Calculated properties

Within DFT (r2SCAN), CsKSb2SSe3 (P1) (biaxially strained by -2.25% in the (001) plane) is found to have a calculated band gap of 1.8 eV. BaV2F6 (P-31m) was studied in M06-SX (remark: not the ground state), where its calculated band gap equals 3.3 eV. Within HLE17, Mg2Al2S3Te2 (P-3m1) is found to have a calculated band gap of 3.0 eV. ScAlPAs (R3m) was studied in sX-LDA, where its calculated band gap equals 1.3 eV.